r2SCAN meta-GGA predicts that Fe4Ni3Co (R3m) has a density ρ of 8.433 g/cm^3, an avg. NN distance r_NN of 2.494 Å, a length of lattice vector a of 2.519 Å, a length of lattice vector c of 49.26 Å and an average Fe-site bond length (12 nearest neighbors) of 2.523 Å.
WC predicts that MgCd2Hg2Se5 (I-4m2) (remark: doubtful: the gap is so narrow that the bands may be inverted) has an electron band mass of 0.03 mₑ.
OFR2 predicts that TaMnIr2 (P4/mmm) (spins parallel) (remark: doubtful) has a net magnetization of 0.47 μB per atom.
r2SCAN+rVV10 gives VBr2Cl (Ama2) a density ρ of 3.868 g/cm^3, an avg. NN distance r_NN of 2.449 Å, a length of lattice vector a of 6.036 Å, a unit cell dimension b of 6.456 Å, a length of lattice vector c of 10.85 Å and an average V-site bond length (6 nearest neighbors) of 2.473 Å.
r2SCAN meta-GGA gives KRb2Ag3O6 (P2/m) a cell volume per atom of 16.8 Å³/atom.
HSE06 hybrid DFT predicts that ZnCu2GeTe4 (Ama2) ([010] axis strained uniaxially by +1.5%) has a calculated E_gap of 0.31 eV.
DFT (PBEsol) predicts that Al6PtRh5 (Cmmm) has a Debye temperature from elastic wave velocities of 455.3 K.
r2SCAN meta-GGA predicts that Li2Ba2SbBi (P-6m2) ([0001], [11-20] shear strain component = +3%) has a hole effective mass m_h* harmonically averaged over directions of 0.243 mₑ, an elastic strain energy of 2.457 meV/atom and a σ_shear of 0.784 GPa.